DFT results

Calculations on beta-strontium disilicide in I4_1/amd (+1.2% uniaxial strain along [001]) with DFT (r2SCAN) yield an average transverse strain of -0.289 %. With DFT (PBE), we obtain for Cu7In3 in C2 (-2% uniaxial strain along [010]) (remark: doubtful) an average transverse strain of 0.688 %. With DFT (PBEsol), we obtain for Ge3Si11 in R3m (-1% uniaxial strain along [0001]) an average transverse strain of 0.185 %. With DFT (PBE), we obtain for In2GaAlO6 in P-6m2 (-0.8% uniaxial strain along [0001]) an average transverse strain of 0.249 %. With DFT (PBEsol), we obtain for Li2TaNbO6 in R-3 (-3.6% uniaxial strain along [0001]) an average transverse strain of 1.195 %. With DFT (PBE), we obtain for GeSnC2 in R3m (+2.4% uniaxial strain along [0001]) an average transverse strain of -0.217 %. With DFT (PBE), we obtain for InGaN2 in P3m1 (-3% uniaxial strain along [1-100]) an average transverse strain of 0.814 %. Calculations on RuCoNiSi6 in P3m1 (-0.75% uniaxial strain along [0001]) with DFT (PBE) yield an average transverse strain of 0.260 %. With DFT (PBEsol), we obtain for lithium metatantalate (LiTaO3) in R-3c (-1.5% uniaxial strain along [1-100]) an average transverse strain of 0.358 %. With DFT (PBEsol), we obtain for corundum-type gallium sesquioxide (+2.4% uniaxial strain along [11-20]) an average transverse strain of -0.682 %. Calculations on InGaSe2 in R3m (+1.5% uniaxial strain along [1-100]) with r2SCAN+D3(BJ) yield an average transverse strain of -0.405 %. Calculations on Hf2IrAgSn2 in R3m (-1.6% uniaxial strain along [1-100]) with DFT (LDA) yield an average transverse strain of 0.496 %. With DFT (PBEsol), we obtain for Li2MnO2 in P-3m1 (+0.5% uniaxial strain along [0001]) an average transverse strain of -0.124 %. Calculations on Ca2In3As3 in P4mm (+0.5% uniaxial strain along [110]) with DFT (PBEsol) yield an average transverse strain of -0.153 %. Calculations on CoNi3Si4 in R3 (+2% uniaxial strain along [0001]) with DFT (PBEsol) yield an average transverse strain of -0.624 %. Calculations on TlSbPF in R3m (+0.75% uniaxial strain along [1-100]) with rev-vdW-DF2 yield an average transverse strain of -0.430 %.